Simulation summary

* KAsS2 [R-3, No. 148]: r2SCAN+rVV10 volume per atom 27.4 Å³/atom
* Pb4Al6O13 [I-43m, No. 217]: r²SCAN volume per atom 16.3 Å³/atom
* W2Cd [Cmme, No. 67]: r²SCAN volume per atom 17.2 Å³/atom
* Pb2ScHf6N6 [P-3m1, No. 164]: r²SCAN volume per atom 14.8 Å³/atom